Simulation summary

[hybrid DFT (HSE06)] KAuBr3 (C2/m, No. 12): computed bandgap energy = 1.23 eV
[DFT (r2SCAN)] RuAl2 (I4/mmm, No. 139), (101) surface plane, film thickness 14.6 Å: E_surf = 2.48 J/m^2
[PBEsol+DMFT] CaCrF5 (C2/m), Mn substituting for Cr (site 1 of 2), 1 in 4: largest local d moment surviving at long times in the paramagnet = 3.913 μB, largest instantaneous d-shell moment m_inst = 3.957 μB
[DFT-PBEsol] ScCuIn (P-62m, No. 189): bulk elastic modulus = 96 GPa